DFT results

[r2SCAN+rVV10] monoclinic (P21/c) Hf0.5Zr0.5O2 where Ta occupies 12.5% of the cation sites and N occupies 6.25% of the anion sites, stress-free, one quasi-random Hf14Zr14Ta4O60N4 cell (remark: not checked against measurements): total energy difference with respect to the polar Pca2_1 polymorph = -51.1 meV per formula unit